Simulation summary

Within rev-vdW-DF2, substitutional Ir on the Si site 4.5 Å below the Mo/Si-terminated (110) surface of tetragonal MoSi$_{2}$ is found to have a height of Ir above the clean surface's top atoms of -4.52 Å, a displacement of Ir from the lattice site of 0.20 Å, a distance from Ir to the nearest Si of 2.49 Å, a distance from Ir to the nearest Mo of 2.56 Å, a Bader charge of Ir of -1.07 e and a largest displacement of a host atom of 0.12 Å.